{"compound": "wurtzite AlN", "space_group": "P63mc", "system": "+2% biaxial strain in the (0001) plane, other dimensions held", "method": "MEAM (force field)", "elastic strain energy [meV atom⁻¹]": 13.16, "mean biaxial stress (tension positive) [GPa]": 9.546}
{"compound": "indium metal", "space_group": "I4/mmm, No. 139", "system": "+1.5% isotropic strain within the (110) plane", "method": "PBE+D4", "remark": "doubtful", "elastic strain energy [meV atom⁻¹]": 0.837}
{"compound": "Pt", "space_group": "Fm-3m", "system": "-2.4% uniaxial strain along [110], other dimensions held", "method": "EAM (force field)", "elastic strain energy [meV atom⁻¹]": 10.32, "σ (uniaxial, tension positive) [GPa]": -9.468}
{"compound": "fluorite-type PtGa₂", "system": "(110) plane strained biaxially by -3%, remaining dimensions unchanged", "method": "DFT-PBEsol", "remark": "doubtful", "elastic strain energy [meV atom⁻¹]": 30.55}
{"compound": "zinc-blende ZnS", "space_group": "F-43m", "system": "-1.5% uniaxial strain along [111]", "method": "MACE-MPA-0 (machine-learned potential)", "elastic strain energy [meV atom⁻¹]": 1.649, "σ (uniaxial, tension positive) [GPa]": -1.738}
{"compound": "Ag", "space_group": "Fm-3m", "system": "+3% shear strain between [110] and [001]", "method": "DFT-PBEsol", "remark": "doubtful", "elastic strain energy [meV atom⁻¹]": 1.192}
{"compound": "In₂AlN₃", "space_group": "P3̄m1, No. 164", "system": "-1.2% strain applied along the [0001] axis", "method": "PET-MAD-S 1.6 (machine-learned potential)", "elastic strain energy [meV atom⁻¹]": 2.113, "σ (uniaxial, tension positive) [GPa]": -5.053}
{"compound": "B₂NP", "space_group": "P4̄m2, No. 115", "system": "+3% strain applied along the [001] axis", "method": "GFN1-xTB (tight binding)", "elastic strain energy [meV atom⁻¹]": 9.696, "σ (uniaxial, tension positive) [GPa]": 11.80}
{"compound": "antiperovskite Sr3NSb", "space_group": "Pm-3m", "system": "+2.4% biaxial strain in the (111) plane, other dimensions held", "method": "DFT (LDA)", "elastic strain energy [meV atom⁻¹]": 12.26, "mean biaxial stress (tension positive) [GPa]": 2.969}
{"compound": "Zr2N2S", "space_group": "P-3m1", "system": "+2% biaxial strain in the (0001) plane", "method": "PET-MAD-S 1.6 (machine-learned potential)", "elastic strain energy [meV atom⁻¹]": 12.31, "mean biaxial stress (tension positive) [GPa]": 6.546}
{"compound": "zinc-blende aluminium arsenide", "space_group": "F4̄3m, No. 216", "system": "-1.5% isotropic strain within the (001) plane", "method": "PBE+D3(BJ)", "elastic strain energy [meV atom⁻¹]": 3.628, "mean biaxial stress (tension positive) [GPa]": -1.711}
{"compound": "fluorite-type AuIn₂", "system": "-0.5% strain applied along the [001] axis", "method": "SevenNet-0 (machine-learned potential)", "elastic strain energy [meV atom⁻¹]": 0.052, "σ (uniaxial, tension positive) [GPa]": -0.132}
{"compound": "cubic BAs", "space_group": "F-43m", "system": "+2.4% uniaxial strain along [001], other dimensions held", "method": "GFN1-xTB (tight binding)", "elastic strain energy [meV atom⁻¹]": 6.668, "σ (uniaxial, tension positive) [GPa]": 6.697}
{"compound": "BeZnS2", "space_group": "P3m1", "system": "+1.5% biaxial strain in the (0001) plane", "method": "PET-MAD-S 1.6 (machine-learned potential)", "elastic strain energy [meV atom⁻¹]": 4.212, "mean biaxial stress (tension positive) [GPa]": 2.580}
{"compound": "BaHgO₂", "space_group": "R3̄m, No. 166", "system": "(0001) plane strained biaxially by -1.5%, remaining dimensions unchanged", "method": "DFT (LDA)", "elastic strain energy [meV atom⁻¹]": 3.753, "mean biaxial stress (tension positive) [GPa]": -1.905}
{"compound": "magnesium germanium nitride", "space_group": "R3̄m, No. 166", "system": "uniaxial strain ∥ [0001]: +1.6%, transverse dimensions constant", "method": "PET-OMAD-S (machine-learned potential)", "elastic strain energy [meV atom⁻¹]": 3.329, "σ (uniaxial, tension positive) [GPa]": 7.031}